First-principles data

pristine Ru(0001), reaction RuCp2 → C10H9Ru* + H* (by C-H scission; RuCp2 = bis(cyclopentadienyl)ruthenium) at a full inhibitor layer of acetylacetone (enol) (bound by Hacac → C5H7O2* + ½ H2; 2.5 per nm²), less one molecule per cell,, 1.57 nm² cell, gas at 10 Pa by transition-state theory on rev-vdW-DF2//r²SCAN+rVV10 (remark: not checked against measurements; with estimated vibrations) → activation energy for reaction out of the adsorbed state from the Arrhenius equation at 250 °C 0.22 eV, log10(k/s⁻¹) from the adsorbed state at 250 °C 10.0, log10 of the back-reaction rate constant in s⁻¹ at 250 °C 10.3, log10 γ (γ = reaction probability per collision) at 250 °C -1.0
gaseous SiEt(NMe2), name: (dimethylamido)(ethyl)silicon by B2GP-PLYP-D3(BJ)//ωB97X-D3(BJ) (remark: not checked against measurements) → vertical ionization potential 7.75 eV, adiabatic ionization energy (AIE) 7.34 eV
amorphous SiO2 with 4.1 OH per nm², bis(ethylcyclopentadienyl)ruthenium adsorbed on a full inhibitor layer of dichlorodimethylsilane (bound by SiMe2Cl2 + H* → SiC2H6Cl* + HCl; 2.8 per nm²), 1.45 nm² cell by optB88-vdW//r²SCAN+rVV10 (remark: not checked against measurements; one patch of a glass that a learned potential made; the slab has a lower form) → adsorption energy for molecular (undissociated) adsorption, negative if favorable -0.84 eV
loss of one I atom from adsorbed WI2 to the W(110) surface, leaving WI* and I* by optB88-vdW//rev-vdW-DF2 (remark: the same calculation in rev-vdW-DF2 missed its lab check; a bond is so stretched that an adsorbate may be little more than its pieces; the path may not begin at the reactant's pose) → activation energy (E_a) relative to the adsorbed reactant state 0.41 eV
the aqueous cleavage of the B-O bond of B(OH)2-OSi(OH)3 (a cluster model of borosilicate glass) by H2O2 (keeping its O-O bond), 3 further explicit waters, etchant at 1 mol/L, associative path by PBE0-D3(BJ)/SMD//B3LYP-D4 (remark: this method missed its lab check; the change with temperature is unreliable) → per-bond log10 TST rate (rate in s⁻¹) for 1 M etchant at T = 80 °C 2.7
solid C12H32N4Si (SMILES CC(C)N[Si](NC(C)C)(NC(C)C)NC(C)C), molecular crystal, space group C2, 1 formula unit per primitive cell by PBE0-D4//rev-vdW-DF2 (remark: the same calculation in rev-vdW-DF2 missed its lab check on differences between like compounds) → electronic sublimation energy (no vibrational corrections) 112.7 kJ mol⁻¹, sublimation enthalpy ΔH_sub at 298 K 106.9 kJ mol⁻¹, D4 dispersion correction to the static sublimation energy 115.6 kJ mol⁻¹
reaction Al(dmap)* → Al* + dmap* on Al-terminated θ-CuAl2(001), dmap: 1-dimethylamino-2-propoxide by rev-vdW-DF2 (remark: this method missed its lab check; DFT didn't follow the whole path) → activation energy (E_a) relative to the adsorbed reactant state 1.05 eV
Al4Ca (I4/mmm), off-center C on Al's site, the 4e Al site by LAK + defect scattering theory (remark: not checked against measurements; a host atom left its site as it relaxed; may depend on the cell's size) → orientationally averaged specific residual resistivity (dilute limit) 61.7 μΩ cm per at.%
step in which adsorbed CH2CHC(O)CHCHCCH and adsorbed O react to give adsorbed CHCHC(O)CHCHCCH and adsorbed OH on Mo(110) by RPBE//rev-vdW-DF2 (remark: not checked against measurements) → reaction energy for separately adsorbed reactants and products 0.53 eV
nitrogen substituting for oxygen in amorphous gallium zinc oxide with Ga:Zn = 1:1, at an O site originally bonded to Ga at 1.88 Å, Ga at 1.88 Å, Ga at 1.97 Å by DD-PBE0 (remark: a learned potential made the glass; not checked against measurements, and a related check on crystals missed; a single hole may be bound too weakly; one site in one model) → correlation energy U 0.44 eV
a-InGaZnO (In:Ga:Zn = 10:1:1), O atom (bonded to 3 In and 1 Ga; 3.67 Å from the defect) at interstitial H (charge -1; as a hydroxyl; nearest metals Ga at 2.4 Å, In at 2.4 Å, Zn at 2.6 Å, In at 2.8 Å and In at 3.1 Å) by r2SCAN (remark: such values missed their lab check; a learned potential made the glass; metals trap two of the electrons, and in HSE06 such forms are almost never as stable as charge +1; includes a lasting rearrangement of the glass) → NQCC C_Q for ¹⁷O -1.84 MHz, EFG asymmetry parameter η 0.38
gas-phase reaction VCl3(SMe) → VCl3 + SMe by ωB97M(2)//PBE0-D3(BJ) (remark: not checked against measurements) → bond dissociation enthalpy at 298 K 250.5 kJ mol⁻¹